First-principles data

S at the Σ9 (221)[1-10] symmetric tilt grain boundary in fcc Rh, interstitial, 1.15 solute atoms per nm² by r2SCAN => closest S-Rh approach 2.20 Å, Bader partial charge on the S solute -0.33 e, normal expansion relative to the clean grain boundary 0.12 Å